Simulation summary

| Crystal | Case | Theory | Remark | Reaction energy (from the separated reactants to the product) [eV] |
|---|---|---|---|---|
| Si(100)-2×1 with the dangling bond of every dimer atom saturated by one H | etch step (*Si)2(*SiH)SiH + H(g) → (*Si)2SiH2 + *SiH (H• breaking the Si-Si dimer bond; doped with P; P in place of a subsurface Si, two bonds from the site), periodic slab with a lateral area of 1.18 nm² | RPBE//r2SCAN+rVV10 | not checked against measurements; a state is metallic, and so sensitive to the k-mesh; for very heavy doping, and the dopant's effect is uncertain by about 0.1 eV | -1.74 |